DFT results

[DFT (PBEsol)] MoZr₂C [P6₃/mmc, #194]: mass per unit volume = 7.581 g/cm^3, average nearest-neighbour interatomic distance = 2.441 Å, cell length a = 3.184 Å, c = 14.49 Å, average Mo-site bond length (6 nearest neighbors) = 2.923 Å
[WC] TiMoN2 [P-6m2]: calculated band gap Eg = 0.00 eV